Formula	Symmetry	Functional	DOS at the Fermi level [per eV per atom]
InRh4Sr2As3	P-4m2	r²SCAN	0.44
AlMg2Sc	Pmmm	r²SCAN	0.43
Pt9Mg2Sb	P4/mmm	r²SCAN	0.64
MnNbP	P21/m	r²SCAN	0.45
Al3Ga8Mg3	Immm	r²SCAN	0.35
Co2MnGe	Fm-3m	r²SCAN	0.31
Ir7V3	C2/m	r²SCAN	0.68
FeY2LaCa	P4/mmm	r²SCAN	0.73